Task: estimate the r2SCAN result for EuAl2H8 (space group I4/m).
Answer: density 2.02 g/cm³, energy above competing phases 80 meV/atom and cohesive energy 2.75 eV/atom

Q: What does r2SCAN give for InAlCm2O6 (space group P21/c)?
A: The largest atomic moment is 6.38 μB, the magnetisation is 0.00 T and the lead of parallel spins over the best other order is -10.6 meV per magnetic atom.

Q: What does r2SCAN give for YMn4Sn2 (space group #136)?
A: The largest atomic moment is 3.92 μB, the magnetisation is 0.00 T, the size of the spin polarisation at Fermi level is 0.0 % and the lead of parallel spins over the best other order is -103 meV per magnetic atom.

Q: What does PBE give for DyNi4B4 (space group #166)?
A: The shear modulus is 102 GPa and the Young's modulus is 264 GPa.

Q: What does r2SCAN give for Th2Ta3O11 (space group #189) (spin-unpolarized)?
A: The formation energy is -3.33 eV per atom.

Q: What does PBE give for Ta3C2 (space group #12)?
A: The formation energy is -0.64 eV per atom.

Q: What does r²SCAN+rVV10 give for 1T-VSe2?
A: The density is 5.63 g/cm³, the energy above competing phases is 10 meV/atom, the cohesive energy is 4.29 eV/atom and the states at Fermi level is 0.45 per eV per atom.

Q: What does r2SCAN give for Eu2HClF2 (space group #31)?
A: The formation energy is -2.88 eV per atom.

Task: estimate the r²SCAN+rVV10 result for MoH2S2 (space group #187).
Answer: volume 15.5 Å³ per atom

Task: estimate the PBEsol result for CoRh (space group P63/mmc).
Answer: magnetic moment 0.00 μB per atom

Q: What does PBE give for SiB2O5 (space group I-4)?
A: The volume is 25.3 Å³ per atom.

Q: What does r2SCAN give for MoSI (space group #11)?
A: The formation energy is -0.55 eV per atom.